Calculated properties

potassium aluminum carbonate hydroxide (Cmcm) by r²SCAN+rVV10 -> net magnetization 0.0 Bohr magnetons per atom
RbLuMg3Se5 (P63mc) by r²SCAN+rVV10 -> net magnetization 0.0 Bohr magnetons per atom